Computed values

calcium metavanadate (CaV2O6) (C2/m), uniaxial [010] strain of -1% by LDA -> computed energy gap 2.74 eV